- As2FeAlO6 in R3m: PET-OMat-S (machine-learned potential) volume 13 Å³/atom
- MgSe2Zn in R3m: GGA-PBE volume 25 Å³/atom